{"formula": "Sc2Ti3Si4", "sg": "P21/c", "xc": "DFT-r2SCAN", "ħω_p (intraband, unscreened) [eV]": 2.18, "lowest of the three principal unscreened plasma energies [eV]": 2.07, "lowest-energy plasmon [eV]": 17.43, "total solar absorptance of an opaque surface [%]": 49, "visible light transmittance of a 10 nm film [%]": 28, "width of the hyperbolic region [eV]": 0.00}